DFT results

With r²SCAN, we obtain for Cs3NaCa2F9 (P-3m1) a formation energy from the elements of -3.25 eV per atom.
Calculations on Sc5Mg2Rh2Pt (No. 127) with r²SCAN yield a formation energy from the elements of -0.69 eV per atom.
Calculations on mercury(I) nitrate (HgNO3) (No. 4) with r²SCAN+rVV10 yield a formation energy from the elements of -0.38 eV per atom.
With r²SCAN+rVV10, we obtain for Ta3Pd3Te14 (P21/m) a formation energy from the elements of -0.37 eV per atom.
With r²SCAN, we obtain for MgTaZn2 (No. 123) a formation energy from the elements of -0.04 eV per atom.
With r²SCAN, we obtain for Ag3ZnGa (C2/m) a formation energy from the elements of 0.05 eV per atom.
With r²SCAN, we obtain for Sc2MgAg3 (No. 123) a formation energy from the elements of -0.25 eV per atom.
With r²SCAN+U, we obtain for CsFe(CO3)2 (R-3) a formation energy from the elements of -1.74 eV per atom.
With r²SCAN, we obtain for La2Ni4AuAs3 (No. 115) a formation energy from the elements of -0.80 eV per atom.
Calculations on MnGeO (No. 1) with r²SCAN yield a formation energy from the elements of -0.98 eV per atom.
Calculations on Ag2Mg2SeO6 (No. 12) with r²SCAN yield a formation energy from the elements of -1.40 eV per atom.
Calculations on Sr3Ni2P3 (No. 63) with r²SCAN yield a formation energy from the elements of -0.94 eV per atom.
Calculations on PuAgAsO (No. 129) with r²SCAN yield a formation energy from the elements of -1.70 eV per atom.
With r²SCAN, we obtain for PdAuZn4 (No. 12) a formation energy from the elements of -0.23 eV per atom.
With r²SCAN, we obtain for Y3CoGe2 (No. 62) a formation energy from the elements of -0.77 eV per atom.
Calculations on NaPaAs2 (R-3m) with r²SCAN+rVV10 yield a formation energy from the elements of -0.95 eV per atom.
Calculations on MgNiP (No. 62) with r²SCAN yield a formation energy from the elements of -0.65 eV per atom.
Calculations on LiLa5Te8 (No. 82) with r²SCAN+rVV10 yield a formation energy from the elements of -1.80 eV per atom.
Calculations on C10H22Cl4Cu2N2 (No. 14) with r²SCAN+rVV10 yield a formation energy from the elements of -0.32 eV per atom.
With r²SCAN+rVV10, we obtain for K2SnBi (Pbcm) a formation energy from the elements of -0.46 eV per atom.
With r²SCAN, we obtain for Pd5AgBi2 (No. 139) a formation energy from the elements of -0.15 eV per atom.
With r²SCAN, we obtain for Ir2Ga2Si (No. 164) a formation energy from the elements of -0.49 eV per atom.
Calculations on Na2Mg(H2P2O7)2·4H2O (No. 11) with r²SCAN+rVV10 yield a formation energy from the elements of -1.83 eV per atom.
With r²SCAN, we obtain for YRh2B (P6222) a formation energy from the elements of -0.78 eV per atom.
Calculations on RbTi4O8 (No. 8) with r²SCAN+U yield a formation energy from the elements of -3.17 eV per atom.
With r²SCAN, we obtain for Nb2Ru5GaSi2 (No. 127) a formation energy from the elements of -0.51 eV per atom.
With r²SCAN, we obtain for Mg2AgAu (No. 123) a formation energy from the elements of -0.42 eV per atom.
Calculations on C5H9N3 (No. 19) with r²SCAN+rVV10 yield a formation energy from the elements of -0.12 eV per atom.
With r²SCAN, we obtain for Ho2MgGe2 (No. 127) a formation energy from the elements of -0.88 eV per atom.
Calculations on NiMn2Te2 (No. 72) with r²SCAN+rVV10 yield a formation energy from the elements of -0.36 eV per atom.
With r²SCAN+rVV10, we obtain for HgGeSe (No. 31) a formation energy from the elements of -0.09 eV per atom.
Calculations on Cs3Na2VF9 (No. 12) with r²SCAN+U yield a formation energy from the elements of -3.06 eV per atom.